First-principles data

germanium monosulfide, N substituting for S (N_S) in a sheet, 3.7% N-doped | LDA (remark: doubtful: a missing or small moment may come from starting with too little spin, or none) | work function 5.90 eV
Al₃NiCo₄ [#160], (11-20) face, film 3.9 angstroms in thickness | PBEsol | work function 4.28 eV
Ti2Nb [I4/mmm], (001) surface, 13.1 Å film | r2SCAN+SOC | work function 3.33 eV
Zn₂Pd₂Zr [#127], (100) face, film 11.0 angstroms in thickness | HSE06 | work function 4.37 eV
Sn₇Au₂Ni₄, (001)-cut slab, ~8 Å thick, indexed on the ordered crystal's axes, outermost Sn replaced by In | OFR2 | work function 4.48 eV
TaCo2B4 [Immm], (001) surface, 12.4 Å film | LDA | work function 5.35 eV
Cu₂NiMo [#99], (110) face, film 5.5 angstroms in thickness | r2SCAN+rVV10 | work function 4.53 eV
Al₄NiRh₂ [#166], (0001) face, film 20.0 angstroms in thickness | PBEsol | work function 4.35 eV
InAu, (001)-cut slab, t ≈ 13 Å, outermost In atoms replaced with Sn | MVS | work function 4.53 eV
Rh₂W [#141], (001) face, film 11.5 angstroms in thickness | PBEsol | work function 5.04 eV
AgGe2As3 [Cc], (010) surface, 18.3 Å film | LDA (remark: doubtful) | work function 4.91 eV
Sc₂Ge [#129], (100) face, film 10.1 angstroms in thickness | v2-sregTM | work function 3.37 eV
LaRhIn [P-62m], (10-10) surface, 19.6 Å film | r2SCAN+D3(BJ) | work function 2.81 eV
Mo₇V₅ [#12], (100) face, film 12.9 angstroms in thickness | PBEsol | work function 4.66 eV
LaCa₅N₄ [#12], (100) face, film 15.2 angstroms in thickness | r2SCAN+SOC | work function 3.12 eV
CrMo, (010)-cut slab, thickness ≈ 11 Å, indexed as {110} in the underlying cubic cell, Ta substituted for the outermost Cr | SOGGA | work function 5.03 eV
Al₄Cu₃Ag₂Ti [#8], (010) face, film 4.1 angstroms in thickness | HSE06 | work function 4.33 eV
dihafnium nitride [#164], (10-10) face, film 11.1 angstroms in thickness | HSE06 | work function 3.63 eV
In₂Ti [#65], (100) face, film 4.2 angstroms in thickness | r2SCAN | work function 3.95 eV
Sr₅Si₄, (010)-cut slab, roughly 7 angstroms thick | r2SCAN | work function 3.16 eV
C49 titanium disilicide, (110) face, film 13.6 angstroms in thickness | HSE12s | work function 3.31 eV [expt.: TiSi2 (Fddd): work function = 3.95 eV]
NiCoSi [#62], (001) face, film 3.5 angstroms in thickness | PBEsol+SOC | work function 4.54 eV
Ni₂Fe [#189], (10-10) face, film 17.6 angstroms in thickness | HSE06 (remark: doubtful: the cells may be in different spin or electronic states, so their differences needn't come from the stated change) | work function 4.52 eV
La3IrAu [Cmcm], (100) surface, 8.3 Å film | HSE06 | work function 2.74 eV